Na4ICl3 in P2/c
functional: r²SCAN+rVV10
enthalpy of formation: -1.95 eV per atom

Ni14IrGa in Amm2
functional: r²SCAN
enthalpy of formation: -0.03 eV per atom

NbIrAl2 in P4/mmm
functional: r²SCAN
enthalpy of formation: -0.72 eV per atom

K5NaCe2(SO4)6 in C2/m
functional: r²SCAN+U
enthalpy of formation: -2.29 eV per atom

Np4PuS5 in I4/m
functional: r²SCAN
enthalpy of formation: -2.09 eV per atom

Zn2MnSe3 in Cc
functional: r²SCAN
enthalpy of formation: -0.87 eV per atom

Rb2MnZr3S8 in R3m
functional: r²SCAN+rVV10
enthalpy of formation: -1.68 eV per atom

AgSn2TeSe2 in Cmc21
functional: r²SCAN+rVV10
enthalpy of formation: -0.23 eV per atom

Cs2PoO3 in P-3
functional: r²SCAN+rVV10
enthalpy of formation: -1.47 eV per atom

Ca2NbPt3Si4 in P-4m2
functional: r²SCAN
enthalpy of formation: -0.89 eV per atom

Sr2Pd6CuSi in C2/m
functional: r²SCAN
enthalpy of formation: -0.53 eV per atom

Ti2PdP2 in P63/mmc
functional: r²SCAN
enthalpy of formation: -0.95 eV per atom

La2Ni5Pt5 in Pmmm
functional: r²SCAN
enthalpy of formation: -0.66 eV per atom

Ca2ZrRh3 in Cmmm
functional: r²SCAN
enthalpy of formation: -0.58 eV per atom

TiNi2Zn3 in Fd-3m
functional: r²SCAN
enthalpy of formation: -0.26 eV per atom

LaFePoO6 in P-31c
functional: r²SCAN+U
enthalpy of formation: -1.94 eV per atom

CaPd3Si2 in Imma
functional: r²SCAN
enthalpy of formation: -0.82 eV per atom

C13H11NO3S in P-1
functional: r²SCAN+rVV10
enthalpy of formation: -0.19 eV per atom

Na6MgO4 in P63mc
functional: r²SCAN
enthalpy of formation: -1.64 eV per atom

Ta2RhAu in I4/mmm
functional: r²SCAN
enthalpy of formation: -0.28 eV per atom

Pu2Rh3Si in R-3m
functional: r²SCAN
enthalpy of formation: -0.90 eV per atom

AgAu4Ga in Imma
functional: r²SCAN
enthalpy of formation: -0.07 eV per atom

NaCuThTe3 in Cmcm
functional: r²SCAN+rVV10
enthalpy of formation: -1.05 eV per atom

W4Cr3 in I4/mmm
functional: r²SCAN
enthalpy of formation: 0.17 eV per atom